2H-CSi, S substitutional on C, substitution level 1/18
functional: HLE16
R(589 nm): 10.47 %
optical constant n at 589 nm: 1.935
Im(ñ) at 589 nm: 0.177
Im(ñ) at 193 nm: 1.782

ordered Cd0.75Hg0.25O (Pmmm)
functional: rev-vdW-DF2
R(589 nm): 26.11 %
optical constant n at 589 nm: 2.815
Im(ñ) at 589 nm: 0.828
optical constant n at 193 nm: 1.584
Im(ñ) at 193 nm: 1.294

Br6Li2Ru (R-3)
functional: rev-vdW-DF2
R(589 nm): 19.66 %
optical constant n at 589 nm: 2.484
Im(ñ) at 589 nm: 0.478
optical constant n at 193 nm: 2.007
Im(ñ) at 193 nm: 0.209

ordered In0.125Ga0.25Al0.625N (C222), neutral H interstitial, supercell size: 32 atoms
functional: DFT-r2SCAN
R(589 nm): 10.14 %
optical constant n at 589 nm: 1.925
optical constant n at 193 nm: 2.902
Im(ñ) at 193 nm: 0.848

AgCa2Cu3P4 (P-4m2)
functional: DFT-PBEsol
R(589 nm): 41.80 %
optical constant n at 589 nm: 3.442
optical constant n at 193 nm: 1.514
Im(ñ) at 193 nm: 1.948

Ag5Au4In4Ni3 (P-43m)
functional: TPSS
R(589 nm): 58.32 %
optical constant n at 589 nm: 2.365
Im(ñ) at 589 nm: 3.372

BaIrO3 (P63mc)
functional: DFT-PBEsol
R(589 nm): 14.90 %
optical constant n at 589 nm: 2.257
Im(ñ) at 589 nm: 0.030
optical constant n at 193 nm: 2.106

ordered BaTa0.5Nb0.5O3 (Fm-3m)
functional: mBEEF
R(589 nm): 28.52 %
optical constant n at 589 nm: 0.447
Im(ñ) at 589 nm: 0.639
optical constant n at 193 nm: 2.188
Im(ñ) at 193 nm: 1.413

CoHf3In2Zr3 (P-62m)
functional: DFT-PBEsol
R(589 nm): 50.88 %
optical constant n at 589 nm: 3.021
Im(ñ) at 589 nm: 2.904
optical constant n at 193 nm: 1.497
Im(ñ) at 193 nm: 2.063

GeMgO3 ilmenite
functional: DFT-r2SCAN
R(589 nm): 8.809 %
optical constant n at 589 nm: 1.844
Im(ñ) at 589 nm: 0.000
optical constant n at 193 nm: 2.147
Im(ñ) at 193 nm: 0.267
strong-absorption edge at α = 10 × 10⁴ cm⁻¹: 5.765 eV
experiment: GeMgO3 (phase not stated): refractive index 1.741 (at 589 nm, least principal value)

HfMoO6Zr (Cm)
functional: DFT-r2SCAN
R(589 nm): 17.13 %
optical constant n at 589 nm: 2.407
Im(ñ) at 589 nm: 0.107
optical constant n at 193 nm: 2.437
Im(ñ) at 193 nm: 0.898

CaGe2P2 (C2/m)
functional: r2SCAN+rVV10
R(589 nm): 45.02 %
optical constant n at 589 nm: 4.583
Im(ñ) at 589 nm: 1.474
optical constant n at 193 nm: 0.623
Im(ñ) at 193 nm: 2.391